| Formula | Space group | Case | Theory | Remark | Result |
|---|---|---|---|---|---|
| CoAuCu | P3m1, No. 156 | +3% equibiaxial strain in (11-20), other strain components zero | r²SCAN+rVV10 | - | density of states within about 0.2 eV of the Fermi energy 0.675 states/eV per atom; average Fermi velocity 4.333 10⁵ m/s; DOS spin polarization near E_F -59.68 %; largest on-site spin moment 2.097 μ_B; strain energy per atom 25.43 meV atom⁻¹; average of the two in-plane principal stresses (tension taken as positive) 9.267 GPa |
| GeSiC | P3m1, No. 156 | uniaxially strained by -1% along [0001] | r²SCAN+SOC | - | density of states within about 0.2 eV of the Fermi energy 0.170 states/eV per atom; strain energy per atom 1.371 meV atom⁻¹; uniaxial stress (tension positive) -2.747 GPa |
| MgY3N | Pm-3m, No. 221 | (001) plane strained biaxially by +3% | LDA (VWN) | doubtful: the average over energy may be far from the value at the Fermi level itself, and can even change the other way | density of states within about 0.2 eV of the Fermi energy 0.991 states/eV per atom |
| hcp Fe | P63/mmc | +1.5% biaxial strain in the (11-20) plane, other dimensions held | r2SCAN | - | density of states within about 0.2 eV of the Fermi energy 1.207 states/eV per atom; average Fermi velocity 3.692 10⁵ m/s; strain energy per atom 10.66 meV atom⁻¹; average of the two in-plane principal stresses (tension taken as positive) 11.01 GPa |
| Ba2AgCu | R3m, No. 160 | (11-20) plane strained biaxially by -3% | PBEsol+D3(BJ) | - | density of states within about 0.2 eV of the Fermi energy 0.679 states/eV per atom; average Fermi velocity 3.697 10⁵ m/s |
| Ru2CoAl3 | P4/mmm, No. 123 | - | HSE06 | - | density of states within about 0.2 eV of the Fermi energy 0.363 states/eV per atom; Voigt–Reuss–Hill shear modulus 130.8 GPa; Hill-averaged Young's modulus 325.6 GPa; elastic stiffness constant C11 382.0 GPa; elastic stiffness constant C12 108.9 GPa; elastic stiffness constant C13 137.4 GPa |
| Ir2Cu | I4/mmm | - | LDA | - | density of states within about 0.2 eV of the Fermi energy 0.971 states/eV per atom; average Fermi velocity 3.930 10⁵ m/s |
| V2Mn3Al | Cmmm, No. 65 | uniaxially strained by +1.6% along [100] | PBEsol | doubtful | density of states within about 0.2 eV of the Fermi energy 0.631 states/eV per atom; DOS spin polarization near E_F -73.09 %; largest on-site spin moment 1.014 μ_B; strain energy per atom 2.944 meV atom⁻¹; uniaxial stress (tension positive) 4.928 GPa |
| CaRh2O6 | P-31m, No. 162 | - | PBEsol+SOC | - | density of states within about 0.2 eV of the Fermi energy 0.811 states/eV per atom; largest on-site spin moment 0.473 μ_B; max. abs. orbital moment on a single atom 0.012 μ_B |
| NiMoO3 | R-3, No. 148 | (0001) plane strained biaxially by +2% | r2SCAN | - | density of states within about 0.2 eV of the Fermi energy 0.381 states/eV per atom; DOS spin polarization near E_F 50.92 %; largest on-site spin moment 1.501 μ_B; strain energy per atom 7.444 meV atom⁻¹; average of the two in-plane principal stresses (tension taken as positive) 5.415 GPa |
| V5Mo2 | R-3m, No. 166 | - | PBEsol | doubtful | density of states within about 0.2 eV of the Fermi energy 1.216 states/eV per atom |
| BiInSb2Te6 | Imm2 | - | rSCAN | - | density of states within about 0.2 eV of the Fermi energy 0.441 states/eV per atom |
| V2TaMoSi4 | Pmm2, No. 25 | - | HISS | - | density of states within about 0.2 eV of the Fermi energy 0.315 states/eV per atom |
| AuCd | Pnma | - | PBEsol | - | density of states within about 0.2 eV of the Fermi energy 0.275 states/eV per atom |
| ReFeCo | P3m1, No. 156 | - | PBEsol | - | density of states within about 0.2 eV of the Fermi energy 1.195 states/eV per atom; average Fermi velocity 3.224 10⁵ m/s; DOS spin polarization near E_F -10.76 %; Voigt–Reuss–Hill shear modulus 113.9 GPa; Hill-averaged Young's modulus 297.3 GPa; elastic stiffness constant C11 459.5 GPa |
| Ta3Cu | P4/mmm, No. 123 | - | LDA | - | density of states within about 0.2 eV of the Fermi energy 0.943 states/eV per atom; average Fermi velocity 3.605 10⁵ m/s |